rev-vdW-DF2 run on reaction Si2Cl6* → 2 SiCl3* on Si-terminated tetragonal MoSi2(112) precovered with 19.4 Mo per nm², 1.24 nm² surface supercell (remark: this method missed its lab check on clean surfaces' barriers; the clean surface's value is doubtful; only an estimate, as no saddle converged; a reactant or product has no intact minimum; it binds differently on the clean surface) finished: energy of the transition state less that on the clean surface, both relative to the gas = -1.23 eV
r2SCAN+rVV10//rev-vdW-DF2 run on reaction CH3OH* → CH3* + OH* on Ir(111) precovered with 1.9 hfac per nm², 1.61 nm² cell, hfac: hexafluoroacetylacetonate (remark: the same calculation in rev-vdW-DF2 missed its lab check on clean surfaces' barriers; the clean surface's cell may differ in width) finished: energy of the transition state less that on the clean surface, both relative to the gas = -0.37 eV
r2SCAN+rVV10//rev-vdW-DF2 run on decomposition of surface-bound N2H4 to surface-bound NH2NH and H on Mo(110) with 1.1 coadsorbed C6H6 per nm², 1.75 nm² surface supercell (remark: the same calculation in rev-vdW-DF2 missed its lab check on clean surfaces' barriers; the clean surface's cell may differ in width) finished: energy of the transition state less that on the clean surface, both relative to the gas = 0.12 eV
rev-vdW-DF2 run on the reaction N2O* → NO* + N* on Rh(111) precovered with 1.9 (Cp) per nm², 1.57 nm² cell (remark: this method missed its lab check on clean surfaces' barriers; the clean surface's cell may differ in width) finished: energy of the transition state less that on the clean surface, both relative to the gas = -0.02 eV
RPBE//rev-vdW-DF2 run on HCOOH* decomposition to CHOH* and O* on the (0001) face of ruthenium carrying 2.5 acetylacetonate groups per square nanometer, 1.59 nm² cell, acac: acetylacetonate (remark: the clean surface's cell may differ in width) finished: energy of the transition state less that on the clean surface, both relative to the gas = 0.28 eV